intermetallic PdNiSn4 (space group P2_1/c, monoclinic), (010)-oriented surface, 7.0 Å film by DFT-PBEsol (remark: doubtful: the cells may differ in a second way, such as a distortion that only some of them made, so their differences needn't come from the stated change) => vacuum work function 4.23 eV
MgSc2Hf (space group R-3m), (11-20) surface, 11.1 Å film by DFT-PBEsol => vacuum work function 3.27 eV
vanadium sulfide (V3S2) (space group I4/mmm, tetragonal), two-dimensional crystal, 2 layers by HSE06+D3(BJ) => vacuum work function 4.28 eV
Fe5As (space group Cmmm), (010) surface, 17.8 Å film by DFT (LDA) => vacuum work function 5.02 eV
intermetallic Mg3PtAu2 (space group P4/mmm, tetragonal), (101)-oriented surface, 12.1 Å film by DFT-r2SCAN => vacuum work function 3.78 eV
lanthanum scandium rhodium silicide (LaScRhSi2) (space group I-4m2, tetragonal), (100)-oriented surface, 4.2 Å film by HISS => vacuum work function 2.61 eV
intermetallic Mg5AgSn4 (space group P4/mmm, tetragonal), (110)-oriented surface, 9.4 Å film by DFT-r2SCAN => vacuum work function 3.84 eV
intermetallic MoRu4Co (space group P-6m2, hexagonal), (11-20)-oriented surface, 8.1 Å film by DFT-HSE06 (remark: doubtful) => vacuum work function 4.18 eV
niobium tungsten boride (NbWB) (space group Cmcm, orthorhombic), (100)-oriented surface, 4.9 Å film by DFT-HSE06 => vacuum work function 4.02 eV
Y3Ag2In (space group P4/mmm), (110) surface, 5.1 Å film by DFT-HSE06 => vacuum work function 3.38 eV
Y5InSe4 (space group I4/m), (110) surface, 12.9 Å film by r²SCAN+D3(BJ)-ATM => vacuum work function 2.44 eV
intermetallic TiPd4 (space group I4/m, tetragonal), (001)-oriented surface, 3.8 Å film by DFT (LDA) => vacuum work function 4.76 eV
intermetallic ScPd5Ag2, (100) slab, about 8 Å thick ({110} on the underlying tetragonal axes), with Cu for the outermost Ag by DFT-r2SCAN => vacuum work function 4.55 eV
intermetallic Ba4Mg5La (space group P4/mmm, tetragonal), (110)-oriented surface, 11.8 Å film by r²SCAN+SOC => vacuum work function 2.53 eV
YRh2Zn2 (space group P4/mbm), (100) surface, 18.0 Å film by DFT-PBEsol => vacuum work function 4.45 eV
intermetallic TiRh3 (space group Pm-3m, cubic), (111)-oriented surface, 11.0 Å film by MS-PBEl => vacuum work function 4.55 eV